Calculated properties

When WO3 (P21/c) is measured, the bulk modulus is 27 GPa.
Q: What does BLYP give for α-tungstia (space group #129)?
A: The bulk modulus is 134 GPa.

Q: What does r2SCAN meta-GGA give for HfO9Pb3Sn2 (space group #65)?
A: The D_calc is 9.528 g/cm³, the avg. NN distance rNN is 2.189 Å, the unit-cell edge length a is 5.781 Å, the b-axis lattice constant is 17.36 Å, the unit-cell parameter c is 4.105 Å and the average nearest-neighbor distance at the 6-coordinate Sn site is 2.044 Å.

Task: estimate the PET-OMAD-S (machine-learned potential) result for a sheet of GaSe (+1.5% uniaxial strain along a shortest lattice vector).
Answer: total energy per atom referenced to zero strain 1.297 meV per atom and uniaxial membrane stress (negative in compression) 0.913 N/m

Q: What does DFT (PBE) give for Al2BIn3N6 (space group #157) (+1% uniaxial strain along [0001]) (remark: doubtful)?
A: The static dielectric constant κ is 14.1.

Q: What does DFT (PBE) give for MnFeCr4S8 (space group F-43m) (remark: not the ground state)?
A: The magnetization M is 1.47 Bohr magnetons per atom.

Task: estimate the DFT (PBE) result for CoNiSi4 (space group #166).
Answer: unit-cell edge length a 3.802 Å, unit-cell parameter c 37.40 Å, D_calc 4.893 g/cm³, avg. NN distance rNN 2.301 Å, shortest Si nearest-neighbour distance 2.266 Å and longest center-to-vertex distance in the Si coordination polyhedron 2.695 Å

Task: estimate the r2SCAN meta-GGA result for Cu2ScAlO4 (space group C2/m) (+1% uniaxial strain along [010]).
Answer: longest center-to-vertex distance in the Cu coordination polyhedron 1.847 Å and average transverse strain -0.194 %

Task: estimate the PW91 result for CdCo3O4 (space group #156) (remark: not the ground state).
Answer: maximum local spin moment 2.616 μ_B